Simulation summary

Task: estimate the WC result for the (010) surface of wolframite-type ScTaO4 in P2/c (17.0 Å film).
Answer: valence band maximum below the vacuum level 6.75 eV

Q: What does PBE+D3(BJ) give for P_Se in a sheet of Al2SeS (1 in 9)?
A: The valence band maximum below the vacuum level is 5.58 eV.

Q: What does HSE06 give for the orthorhombic CdHgTe2 (1 1 0) surface in Pmc2_1, orthorhombic (8.0 Å film)?
A: The valence band maximum below the vacuum level is 5.58 eV.

Task: estimate the HSE06 result for Te_Se in a sheet of germanium(II) selenide (1 in 18).
Answer: valence band maximum below the vacuum level 4.84 eV